Co4 Sc5 Sn1 (space group #123) by hybrid DFT (HSE06) (remark: doubtful: it relaxed to a cell whose proportions differ from the given one's by over 8%) → calculated E_gap 0.00 eV
CaNb2O6 (calcium metaniobate) (space group #12) by DFT (r2SCAN) → bulk modulus 103 GPa
Sr6Ca6SnSi5 (space group P-6) by PBE0 → calculated direct band gap 1.029 eV
B4 Cr1 Fe2 Mg1 (space group #47) by DFT (PBEsol) → bulk modulus 193 GPa
Cd2TeSO8 (space group P-4m2), at 1 GPa by DFT (PBEsol) (remark: doubtful: the cell may not be fully relaxed) → calculated E_gap 2.13 eV
Mg6 O8 Ti1 (space group #225), +1% [001] uniaxial strain by DFT (r2SCAN) → hole effective mass (harmonic mean over directions) 1.956 m_e, strain energy 0.644 meV atom⁻¹, uniaxial stress (+ tensile, − compressive) 2.040 GPa
Al4 Ni1 Si2 Y1 (space group #166) by hybrid DFT (HSE06) → calculated E_gap 0.00 eV
Ag3 Co6 Rh1 (space group #156) by DFT (PBEsol) → mean atomic volume 12.8 Å³ per atom